Simulation summary

Compound; Symmetry; System; Method; Remark; Result
Si2Cl6/monolayer WS2, freestanding; -; adsorbed without dissociation, 0.72/nm²; r2SCAN+rVV10; -; "nearest nonbonded approach of adsorbate Cl to surface S 3.67 angstrom; largest Δd(Si-Si) on adsorption 0.031 angstrom; maximum change in Si–Cl bond length upon adsorption 0.002 angstrom"
amorphous In-Ga-Zn-O (In:Ga:Zn = 10:1:1); -; "O atom (neighbours In at 2.06 Å (which has 5 O), In at 2.09 Å (6 O), In at 2.09 Å (6 O); 2.95 Å from the defect) at an O vacancy (charge 0; the missing O was bonded to 4 In; nearest metals In at 1.7 Å, In at 2.0 Å, In at 2.5 Å, In at 2.9 Å and Zn at 3.7 Å)"; r²SCAN; "such values missed their lab check; a learned potential made the glass"; "¹⁷O quadrupole coupling constant (C_Q) 4.86 MHz; asymmetry η_Q of the quadrupole coupling tensor 0.74"
amorphous In-Ga oxide (In:Ga = 1:5); -; "O atom (of a hydroxyl; neighbours Ga at 2.02 Å (which has 5 O), In at 2.11 Å (5 O); H at 0.979 Å; 0.98 Å from the defect) at interstitial H (charge -1; as a hydroxyl; nearest metals Ga at 2.4 Å, Ga at 2.5 Å, In at 2.6 Å, Ga at 3.0 Å and Ga at 3.1 Å)"; HSE06 ΔSCF on r2SCAN geometries; "a learned potential made the glass; metals trap two of the electrons, and in HSE06 such forms are almost never as stable as charge +1; without the cell's charged background, about 0.2 eV higher per unit of positive charge"; ΔE_B(O 1s) with respect to the pristine-film O average 0.49 eV
hydroxylated monoclinic HfO2(-111), with 2.3 terminal OH and 2.3 bridging OH per nm²; -; "band of the rock of CH2 bonded to Al and C (mixed with the Al-O stretch of OH bonded to Al and Hf; bend of OH bonded to Al and Hf; the higher in wavenumber of 2 such; one mode per cell) at the reacting site after the step O-H* + AlEt3 → O-AlEt2* + C2H6, 1.3 nm² cell"; r2SCAN+rVV10; "not checked against measurements; the product may have lower forms"; integrated IR absorption intensity per cell, polarised along the surface normal 45 km/mol
interstitial carbon near the interfaces of SiO2 with the two polar faces of 4H-SiC (model 3); -; 4.9 Å into the amorphous SiO2 from interface 1, the Si face, (0001), of 4H-SiC against SiO2, bonded to 1 O + 1 Si at charge +2, bonded to 1 O + 2 Si at charge -1, Fermi level at the VBM of 4H-SiC, against graphite; HISS; "one site in one model; not checked against measurements"; defect formation energy in charge state +1 4.45 eV
intermediate in the gas-phase ligand metathesis W(CH3)6 + Zn(C2H5)2 → W(C2H5)(CH3)5 + Zn(C2H5)(CH3); -; 2S+1 = 1, both reactant-side and product-side bonds present; ωB97X-D3(BJ); -; "entropy relative to the separated reactants at 298 K and 1 bar -228.0 J/(mol K); r(W–Zn) for the extra bond linking the two reactants 2.68 angstrom; Mayer bond order of the additional W–Zn bond between the two reactants 0.25; r(C–Zn) for the extra bond linking the two reactants 2.22 angstrom; Mayer bond order of the additional C–Zn bond between the two reactants 0.33; overall charge on the first reactant's atoms by Hirshfeld (stockholder) partitioning -0.09 e"
Mo thermal ALD on Mo(111) (precursor: Mo(C6H5C2H5)2, reactant: O3); -; doses: 10 Pa for 2 s then 100 Pa for 10 s, with 5 s purges, PhEt: ethylbenzene; a mean-field microkinetic model on optB88-vdW//rev-vdW-DF2 (worse than guessing on published processes); "this model missed its lab check; the growth of metal is probably false, as such processes give oxides; the precursor already loosens a ligand as it lands; the model has no sink for the precursor's carbon, so any that stays limits growth; saturation is unsure, as dense layers rebuild the surface; unlimited, CVD-like growth from an endless supply of gas, with solid MoO2 favoured"; net Mo atom uptake per ALD cycle at 300 °C 42 atoms/nm²
monoclinic zirconium oxide; -; C-for-O substitution neighboring a Ge-for-Zr substitution, defect charge +2, O site with CN = 3, C1 point symmetry; HSE06 at r2SCAN's lattice; -; mean C–O distance (defect C to 2 O neighbours) 1.273 angstrom
amorphous In-Ga oxide (In:Ga = 2:1); -; "O atom (neighbours Ga at 1.95 Å (which has 4 O), In at 2.23 Å (6 O), In at 2.24 Å (5 O), In at 2.35 Å (6 O); 2.42 Å from the defect) at an O vacancy (charge 0; the missing O was bonded to 2 In and 1 Ga; nearest metals In at 1.9 Å, In at 2.1 Å, Ga at 2.2 Å, In at 3.6 Å and In at 3.6 Å), 1 eV broadening, energy scale calibrated to ZnO's measured peak"; r2SCAN with half a core hole; "such values missed their lab check; a learned potential made the glass; it may ionize in a larger cell"; "photon energy at which the O K-edge absorption cross section first reaches 0.25 Mb 531.03 eV; centroid energy of the O K-edge absorption spectrum between 528 and 548 eV 538.15 eV; oxygen K-edge absorption peak energy (1st of 3 peaks) 533.5 eV; O K-edge XAS peak position (peak 2 of 3) 539.4 eV; E_peak (O K-edge absorption, peak 3 of 3) 545.7 eV"
Si diffusion along the Σ11 (332)[1-10] symmetric tilt grain boundary in bcc W; -; -; r²SCAN; this method missed its lab check; "E_m of the Si–vacancy complex on W sites, ∥ [1-10] 2.49 eV; E_m of the Si–vacancy complex on W sites, ∥ [11-3] 1.99 eV; migration energy of the Si interstitial or interstitialcy along [1-10] 3.74 eV; migration energy of the Si interstitial or interstitialcy along [11-3] 2.27 eV"
3C-silicon carbide; -; H in an interstitial position neighboring H in an interstitial position, 3C polytype, charge state 0, point group Cs; r²SCAN; -; "d(H–C) at the defect 1.080 angstrom; length of the shortest H–Si bond at the defect center 1.470 angstrom; net integrated spin magnetization 0 μB"
ZrSiO4; I41/amd; La on Zr's site next to N on O's site, charge +1, spin 1/2, about C1 symmetry; r2SCAN on HSE06 geometries; a lower, rearranged state exists; "spin population summed over all La atoms 0.02 electrons; spin population summed over all N atoms 0.65 electrons; spin population summed over all O atoms 0.32 electrons; spin population summed over all Si atoms 0.01 electrons; spin population summed over all Zr atoms 0.01 electrons"
orthorhombic platinum silicide; #62; O at a vacancy of Pt near Pt on Si's site; LAK + defect scattering theory; "not checked against measurements; the crystal distorts easily, so it may depend on the cell; may depend on the cell's size"; Δρ_0,avg/c in the dilute limit 54.2 μΩ cm per at.%
gas-phase abstraction Ru(EtCp)(dmpd) + F → Ru(CH3C(CH2)CHC(CH2)CH2)(EtCp) + HF; -; dmpd: 2,4-dimethylpentadienyl; transition-state theory with Eckart tunneling on r2SCAN-D4//ωB97X-D3(BJ); "not checked against measurements; in ωB97M-V at 300 °C it's limited by collisions, so only an upper bound; overstated, as the saddle lies below the reactants"; "log10 k_HPL at 100 °C (k in cm³/molecule/s) -9.3; log10 k_HPL at 200 °C (k in cm³/molecule/s) -9.2; log10 k_HPL at 300 °C (k in cm³/molecule/s) -9.2; log10 k_HPL at 400 °C (k in cm³/molecule/s) -9.2"
Al-Sb bond breaking by OH⁻(aq) in AlSb modeled as an AlCl2(H2O)-SbH2 cluster; -; 3 more waters included explicitly, 1 mol dm⁻³ etchant, proceeds by hydrolysis; r2SCAN-D4/SMD//B3LYP-D4; "this method missed its lab check; includes the metal's uptake of water; the metal may hold too few waters"; "free energy of the pre-reaction complex with respect to the isolated reactants at 25 °C -78.1 kJ mol⁻¹; relative free energy of transition state 1 from the separated reactants, Al–Sb dissociation, 25 °C -56.8 kJ mol⁻¹; Gibbs energy of the intermediate relative to the separated reactants, with the bond broken and no new group other than water on the metal, 25 °C -85.4 kJ mol⁻¹; G(TS2) − G(separated reactants) for H transfer at 25 °C -86.6 kJ mol⁻¹; ΔG_PC relative to isolated reactants (T = 25 °C) -150.1 kJ mol⁻¹"
cubic boron phosphide; -; Ta in an interstitial position, charge state +1, free-carrier scattering neglected, defect concentration 1 × 10²⁰ cm⁻³; PBEsol (partly with r2SCAN force constants) + T-matrix and Boltzmann transport; "the same calculation in r2SCAN missed its lab check on dopants that give free carriers; from a small supercell, whose images affect the defect strongly"; "LTC at 300 K with a 20 nm boundary MFP 19.5 W/m·K; LTC at 300 K with a 100 nm boundary MFP 32.2 W/m·K; LTC at 300 K with a 1000 nm boundary MFP 42.5 W/m·K"